DFT results

| Compound | Symmetry | System | Method | Remark | Formation energy [eV] |
|---|---|---|---|---|---|
| MoWSTe3 | P3m1, #156 | neutral sulfur-site vacancy, pure-element reservoirs, 24-atom supercell | PET-OMat-S (machine-learned potential) | doubtful: it includes the strain energy of another functional's geometry | 3.18 |